{"compound": "SiSI2", "space_group": "C2/m", "method": "r2SCAN", "DOS within ~0.2 eV of E_F [states/eV per atom]": 0.417}
{"compound": "MnCr2Co", "space_group": "P3m1", "method": "PBEsol", "DOS within ~0.2 eV of E_F [states/eV per atom]": 1.393, "mean Fermi speed [10⁵ m/s]": 2.273}